Calculations on BaNiO2 in Cmcm (temperature: 300) with r2SCAN+U yield a κ_L along c at room temperature (r2SCAN+U, phonon BTE) of 11.96 W/(m·K).
Calculations on InAs₂Se₆ in C2/c with symmetry alone (an inversion centre) yield a mean spin-splitting energy ⟨ΔE⟩ at E_F (r²SCAN) of 0.000 meV.